DFT results

ZrTiTe4 in C2/m (at 2 GPa) was studied in rVV10, where its calculated band gap equals 0.00 eV.
InPd₃Ca₂ in R3̄m was studied in HSEsol, where its lowest optical phonon at the zone centre (negative if imaginary) equals 73.45 cm⁻¹.